| Formula | Symmetry | Method | Formation energy from the elements [eV per atom] |
|---|---|---|---|
| Pb3Sn2ZnS6 | C2/m, No. 12 | DFT-PBEsol | -0.50 |